Simulation summary

Task: estimate the RPBE//rev-vdW-DF2 result for O adatom on Mo(321) precovered with 5.4 I atoms per nm² (in-plane cell area 1.11 nm²) (remark: the same calculation in rev-vdW-DF2 missed its lab check on clean surfaces).
Answer: formation energy with H2O(g) and H2(g) as reference states -0.74 eV and ΔΔE_ads vs. clean surface (positive = weaker binding) 0.68 eV